DFT results

Within LDA on r²SCAN+rVV10 geometries, a free-standing (-111) film of 6 cation layers cut from monoclinic (P21/c) ZrO2 (bare, doped with 2 Dy for Zr and 1 O vacancy per 44 Å² cell, dopants in the second cation layer) (remark: the same calculation in r2SCAN+rVV10 missed its lab check; includes a move of the O vacancy to the surface) is found to have a segregation energy from the film's middle (negative if favorable) of -0.613 eV per Dy.